First-principles data

r2SCAN with HSE06 band edges predicts that AuLa on amorphous SiO2 (remark: a learned potential made the glass; doubtful) has a Φ$_{Bp}$ of 5.98 eV.
r2SCAN+rVV10 predicts that a Fm-3m Co$_2$FeSi (110)/Im-3m W (110) stack has a work of separation of 5.28 J m-2, a shortest nearest-neighbour distance across the interface of 2.57 Å and a work function of Co$_2$FeSi minus that of W of 0.0115 eV.
dielectric-dependent PBE0 gives the Hf$_2$Y$_2$O$_7$/GaN interface (remark: a learned potential made the glass) a calculated E$_g$ (insulator) of 6.18 eV.
r2SCAN+rVV10 gives a Pm-3m YAg (110)/F-43m HfPdSn (110) stack a shortest nearest-neighbour distance across the interface of 2.78 Å and an interface dipole of -0.985 eV.
r2SCAN+rVV10 with HSE06 band edges gives the Cmmm BiTi$_8$O$_7$ (010)/P-4m2 AlInP$_2$ (100) [zincblende (110)] contact (remark: this method failed a lab check: a barrier's change between two metals on one substrate) a Φ$_{Bn}$ of 1.10 eV and a Φ$_{Bp}$ of 1.09 eV.
r2SCAN+rVV10 gives a Pm-3m LaZn (111)/P6$_3$/mmc MoTe$_2$ (0001) stack (remark: this method failed a lab check: work of separation) a work of separation of 0.964 J m-2.
r2SCAN+rVV10 with HSE06 band edges gives the I4/mmm OsAl$_2$ (001)/I-42d CuGaS$_2$ (110) interface a VBO (OsAl$_2$ relative to CuGaS$_2$) of 0.323 eV and a CBO (OsAl$_2$ relative to CuGaS$_2$) of -0.827 eV.
r2SCAN+rVV10 gives a Fm-3m MgO (100)/F-43m NbFeSb (100) stack a work of separation of 1.13 J m-2, a shortest nearest-neighbour distance across the interface of 1.92 Å and an interface dipole of -0.854 eV.
r2SCAN with HSE06 band edges predicts that a HfMg electrode on Al$_2$O$_3$ (remark: a learned potential made the glass; doubtful) has a Φ$_{Bp}$ of 4.91 eV.
r2SCAN+rVV10 gives a Ru (0001)/Y$_2$SiO$_5$ (−111) (X2 oxyorthosilicate type) stack an equilibrium interfacial distance d$_0$ of 2.12 Å.
r2SCAN+rVV10 gives Pnma NiSi(001) on I4/mmm Sr2ZnN2(001) a shortest nearest-neighbour distance across the interface of 1.73 Å and an interface dipole of 3.31 eV.
r2SCAN+rVV10 with HSE06 band edges predicts that a vertical phosphorene/PtSe$_2$ heterostructure of monolayers (remark: this method failed a lab check: barrier for holes) has a VBO (PtSe$_2$ relative to phosphorene) of -0.416 eV.